- Ta$_{6}$AlSiC$_{4}$ [P$\bar{6}$m2], neutral Al self-interstitial, 48-atom simulation cell, with respect to the elemental phases: MACE-MPA-0 (machine-learned potential) energy of formation 1.33 eV
- LaZn$_{3}$Si$_{2}$ [P6/mmm], neutral La vacancy, 36-atom simulation cell, with respect to the elemental phases: PBE (remark: doubtful: it includes the strain energy of another functional's geometry) energy of formation 2.99 eV
- Sn2GeSi [P3m1], neutral Sn-on-Ge antisite (next to 1 Ge and 3 Sn), 32-atom cell, from the pure elements: SevenNet-0 (machine-learned potential) energy of formation 0.19 eV
- ScIn$_{2}$GaO$_{6}$ [R3], neutral Sc vacancy, 40-atom simulation cell, with respect to the elemental phases: r2SCAN+D3(BJ)-ATM energy of formation 14.35 eV
- LiH2N [C2], neutral H vacancy (site 1 of 2), 32-atom cell, from the pure elements: PBE energy of formation 2.40 eV
- epsilon-Ag3Sn [Pmmn], neutral Sn-on-Ag antisite (site 1 of 2), 32-atom cell, Ag-rich: PBEsol (remark: doubtful: it includes the strain energy of another functional's geometry) energy of formation 0.37 eV
- sinoite (Si$_{2}$N$_{2}$O), neutral Si vacancy, 30-atom simulation cell, with respect to the elemental phases: MACE-MPA-0 (machine-learned potential) energy of formation 12.15 eV
- Nb3VSe8 [P3m1], neutral V-on-Nb antisite (site 3 of 3), 36-atom cell, from the pure elements: PBE+D3(BJ) energy of formation 0.56 eV
- In$_{5}$AlN$_{6}$ [P3m1], neutral In vacancy (site 1 of 5), 36-atom simulation cell, with respect to the elemental phases: r²SCAN energy of formation 6.42 eV
- Al$_{6}$Sb$_{5}$As [Pm], neutral As on the Al site (site 2 of 6), 24-atom simulation cell, with respect to the elemental phases: PET-OMat-S (machine-learned potential) energy of formation 1.24 eV
- YAlO3 [Imma], neutral Li interstitial, 40-atom cell, from the pure elements: r²SCAN energy of formation 4.15 eV
- Ge$_{2}$Si$_{5}$ [R3m], neutral Si vacancy (site 1 of 10), 42-atom simulation cell, Ge-rich chemical potentials: PET-OMat-S (machine-learned potential) energy of formation 2.75 eV